Calculated properties

Within r²SCAN+D3(BJ), CSe2 [Pa-3] (at 1 GPa) is found to have an enthalpy relative to the R-3c structure of -2.120 meV/atom.